{"compound": "Rh3Ir", "space_group": "P63/mmc", "method": "PBEsol", "remark": "doubtful", "formation energy [eV per atom]": 0.03}
{"compound": "C2PSeZr4", "space_group": "P-6m2", "method": "LDA", "remark": "doubtful: it includes the strain energy of another functional's geometry", "formation energy [eV per atom]": -1.26}
{"compound": "Hf2MgSi2", "space_group": "Immm", "method": "RPA@r2SCAN", "formation energy [eV per atom]": -0.49}
{"compound": "Mg4TaAg5 intermetallic", "space_group": "P4/mmm", "method": "r2SCAN", "formation energy [eV per atom]": -0.05}
{"compound": "ZrCrGe", "space_group": "I4/mmm", "method": "MACE-MPA-0 (machine-learned potential)", "remark": "not the ground state", "formation energy [eV per atom]": -0.46}
{"compound": "C2InSiTi4", "space_group": "P-6m2", "method": "PET-OMAD-S (machine-learned potential)", "formation energy [eV per atom]": -0.82}
{"compound": "Ni5AuIn2 intermetallic", "space_group": "I4/mmm", "method": "r2SCAN", "formation energy [eV per atom]": -0.03}
{"compound": "tantalum molybdenum silicide (Ta5MoSi2)", "space_group": "P-4m2", "method": "r2SCAN", "remark": "doubtful: it includes the strain energy of another functional's geometry", "formation energy [eV per atom]": -0.33}